DFT results

PET-OMat-S (machine-learned potential) gives neutral antisite tantalum on the copper sublattice (Ta(Cu)) in CuIr₂Ta (#123) (32-atom cell, from the pure elements) a defect formation energy of -0.4 eV.

MACE-MPA-0 (machine-learned potential) predicts that a neutral vacancy on the arsenic sublattice (V(As)) (site 1 of 6) in ordered In₀.₂₅Al₀.₇₅P₀.₂₅As₀.₇₅ (#156) (48-atom cell, from the pure elements) has a defect formation energy of 2.9 eV.

GGA-PBEsol predicts that a neutral Al vacancy in Hf2IrAl3 (P63/mmc) (36-atom cell, from the pure elements) has a defect formation energy of 2.6 eV.

rVV10 predicts that neutral antisite gallium on the selenium sublattice (Ga(Se)) (site 2 of 3) in Ga₂In₄Te₃Se₃ (#156) (36-atom cell, from the pure elements) has a defect formation energy of 2.5 eV.

r2SCAN+rVV10 predicts that a neutral vacancy on the manganese sublattice (V(Mn)) in AgMnSc₂C (#123) (30-atom cell, from the pure elements) (remark: not the ground state) has a defect formation energy of 2.6 eV.

MACE-MPA-0 (machine-learned potential) predicts that a neutral Pt interstitial in La2Ir3PtSn4 (P-4m2) (30-atom cell, from the pure elements) (remark: doubtful) has a defect formation energy of -0.1 eV.

HSE gives the neutral lithium interstitial (Liᵢ) in ordered Si₀.₅Sn₀.₅ (#69) (48-atom cell, Si-rich) (remark: doubtful: it includes the strain energy of another functional's geometry) a defect formation energy of -0.1 eV.

MACE-MPA-0+D3(BJ) (machine-learned potential) gives a neutral vacancy on the gallium sublattice (V(Ga)) (site 2 of 2) in Ga₂AgLiS₄ (#82) (32-atom cell, from the pure elements) a defect formation energy of 5.0 eV.